DFT results

r2SCAN+U gives LuTiO3 perovskite a formation energy of -3.6 eV/atom.
DFT (r2SCAN) gives Mn3Co (No. 71) a formation energy of -0.1 eV/atom.
DFT (r2SCAN) predicts that Pd8Si (No. 123) has a formation energy of -0.3 eV/atom.
r2SCAN+rVV10 gives LiFeSeS (No. 24) a formation energy of -0.8 eV/atom.